DFT results

Ca3Cu2Zn2P4 (P-3m1); N12-SX; computed largest spacing between adjacent energy levels near the Fermi level: 0.581 eV; computed energy gap between occupied and unoccupied states: 0.581 eV